We ran DFT (r2SCAN) on substitutional Ga on an Hf site near the amorphous HfO2/amorphous InGa3Zn2O8 interface (1.5 Å into the amorphous HfO2 from interface 2, at a site bonded to 6 O) (remark: one site in one model; a metastable level in HSE06; includes a wider rearrangement of the stack; the same calculation in HSE06 missed its lab check) and found that its thermodynamic transition level ε(0/-1) relative to the valence band maximum of amorphous InGa3Zn2O8 is 0.40 eV.
We ran TASK on carbon on the oxygen site with added hydrogen near the interface of a-Al2O3 on a-InGa3Zn2O8 (1.8 Å into the amorphous InGa3Zn2O8 from interface 1) (remark: one site in one model; the glass itself may hold the carrier; the passivant doesn't stay bonded at the defect; includes a wider rearrangement of the stack; an unsure charge correction; the same calculation in HSE06 missed its lab check) and found that its thermodynamic transition level ε(+7/-1) relative to the valence band maximum of amorphous InGa3Zn2O8 is 2.11 eV.